PF3 (Pnma), (120) surface by r2SCAN+rVV10 => surface energy per unit area 0.09 J m-2
Nb3W (P4/mmm) by r2SCAN => E_form -0.01 eV/atom
tetragonal C2TaTi (P42/mmc) by r2SCAN, from the Fermi surface => direction-averaged plasma frequency 5.89 eV
trigonal As2Ba2ClLa (P-3m1) by PBEsol => V/N 32.6 Å³/atom
Ti5CdB8 (P-6m2) by r2SCAN => calculated density 5.18 g/cm^3, energy relative to competing phases 17 meV/atom, cohesive energy Ec 6.24 eV/atom, N(EF) 0.17 per eV per atom
monoclinic AsCd4P3Sb4 (C2), temperature: 600, bands: hse06, carriers: electrons, doping: 19 by AMSET without the carriers' screening of phonons (r2SCAN's bands fitted to HSE06's, with spin-orbit coupling) => electron mobility at 600 K (AMSET) 51 cm²/(V s), μe (AMSET, 600 K, second-best axis) 58 cm²/(V s), polar optical phonon (POP) fraction of intrinsic electron scattering at 600 K 95 %, inverse electron lifetime due to polar phonons in the impurity-free crystal at 600 K 51.6 per ps, electron mobility at n = 10¹⁹ cm⁻³ and 600 K (AMSET) 38 cm²/(V s), σ (AMSET, ne = 10¹⁹ cm⁻³, T = 600 K) 60 S/cm
tetragonal AlC2P (I-42d) by r2SCAN => E_form -0.14 eV/atom
AcZrNbO6 (Pna21) by PBE0 => E_form -3.37 eV/atom
rhombohedral GeKSb (R-3m) by strained cells' levels (r2SCAN, without spin-orbit coupling) => conduction-band deformation potential 2.3 eV
triclinic BaHf2KPb2S12TaTi (P-1) by r2SCAN => K0 39 GPa
orthorhombic ordered Sn0.25Ge0.75B3 (Ima2) by r2SCAN => K0 146 GPa
hexagonal Nb3O6Sc (P6322), temperature: 300 by Boltzmann equation in r2SCAN => average lattice thermal conductivity at 300 K from the Boltzmann transport equation with r2SCAN 26.13 W/(m K), smallest eigenvalue of the κL tensor at 300 K (r2SCAN-BTE) 11.65 W/(m K), lattice thermal conductivity anisotropy ratio κ_max/κ_min at 300 K (BTE, r2SCAN) 2.86, mean relative phonon linewidth at 300 K (BTE, r2SCAN) 0.66 %, off-diagonal fraction κOD/κL at 300 K (BTE, r2SCAN) 1.57 %
Mn4Ti3Ge5O20 (P-1) by PBEsol, on the structure from r2SCAN+U => clamped-ion dielectric permittivity within GGA-PBEsol 5.24
CsCuO (I4/mmm), temperature: 300 by r2SCAN+U => largest eigenvalue of κ_lat (r2SCAN+U, phonon BTE, T = 300 K) 1.33 W/(m K), average lattice thermal conductivity of the isotopically pure crystal at 300 K (BTE, r2SCAN+U) 1.23 W/(m K), four-phonon contribution to the total scattering rate of heat-carrying phonons at 300 K (BTE, r2SCAN+U) 12.0 %, MFP above which phonons contribute half of κL at 300 K from the Boltzmann transport equation with r²SCAN+U 14.1 nm, lattice thermal conductivity along the a axis at 300 K from the Boltzmann transport equation with r2SCAN+U 1.18 W/(m K), lattice contribution to the thermal conductivity along b at 300 K (Peierls–Boltzmann equation, r2SCAN with a Hubbard U correction) 1.18 W/(m K)
tetragonal CoGa11Sc3 (P4/mmm) by r2SCAN => magnetic moment 0.00 μ_B/atom
ullmannite-type IrSbSe, (1 0 0) surface by r2SCAN => surface energy per unit area 1.19 J m-2